Simulation summary

crystal; case; functional; remark; ΔE vs. bulk m-phase (P21/c) and free H2O at 0 K [meV per cation]
t-Hf0.5Zr0.5O2 (001) slab in vacuum (P42/nmc, 6 cation layers); indexed on a 3.6 × 3.6 × 5.2 Å cell, Hf and Zr in alternate planes, with 4 H2O taken up on each face per 26 Å² cell; one-shot HSE06 on r2SCAN+rVV10 orbitals and geometries; "not checked against measurements; it may have no barrier to the lower form; only metastable"; 3.0